[HISS] Ge on Ga's site with added H near the interface of Si3N4 on the polar faces of GaN, depth 3.2 Å in the GaN, Ga-polar (0001) face against Si3N4, interface 1 (remark: one site in one model; the passivant doesn't stay bonded at the defect; its depth differs with its charge; not checked against measurements): binding energy (positive if bound) relative to a free H atom (charge +1 before and after) = 0.69 eV
[HISS] N substituting for O together with added H near the amorphous SiO2/amorphous InGaZnO4 interface (structural model 2), a-InGaZnO4 side of interface 2, d = 3.5 Å (remark: one site in one model; includes a wider rearrangement of the stack; not checked against measurements): binding energy (positive if bound) relative to a free H atom (Fermi level at mid-gap of amorphous InGaZnO4) = 4.14 eV
[HSE] V_O + H near the interface of o-Hf0.5Zr0.5O2(100) on amorphous SiO2, offset 0.7 Å from interface no. 1 toward the interior of the orthorhombic Hf0.5Zr0.5O2 (remark: one site in one model; the defect moves or rebonds away from this site; the passivant doesn't stay bonded at the defect; its depth differs with its charge; not checked against measurements): binding energy (positive if bound) relative to a free H atom (charge +2 before and after) = 0.61 eV
[r²SCAN] V_O with added H near the a-HfO2/a-Al2O3 interface, a-Al2O3 side of interface 1, d = 0.1 Å (remark: one site in one model; the defect moves or rebonds away from this site; a lower structure may be missing; the passivant doesn't stay bonded at the defect; its depth differs with its charge; not checked against measurements): binding energy (positive if bound) relative to a free H atom (Fermi level at the VBM of amorphous HfO2) = 4.48 eV, binding energy (positive if bound) relative to a free H atom (Fermi level at mid-gap of amorphous HfO2) = 2.26 eV
[HISS] P on Si's site with added H near the interface of nitrided SiO2 on 4H-SiC(11-20), interface 1, 2.2 Å inside the 4H-SiC (remark: one site in one model; its depth differs with its charge; not checked against measurements): binding energy (positive if bound) relative to a free H atom (charge +1 before and after) = 0.62 eV, binding energy (positive if bound) relative to a free H atom (Fermi level at the VBM of 4H-SiC) = 3.61 eV, binding energy (positive if bound) relative to a free H atom (Fermi level at mid-gap of 4H-SiC) = 1.78 eV, binding energy (positive if bound) relative to a free H atom (Fermi level at the CBM of 4H-SiC) = 2.18 eV
[r²SCAN] C on O's site with added H near the interface of amorphous HfO2 on amorphous In3GaZn2O8, 2.5 Å into the amorphous In3GaZn2O8 from interface 1 (remark: one site in one model; includes a wider rearrangement of the stack; its depth differs with its charge; not checked against measurements): binding energy (positive if bound) relative to a free H atom (charge +2 before and after) = 2.05 eV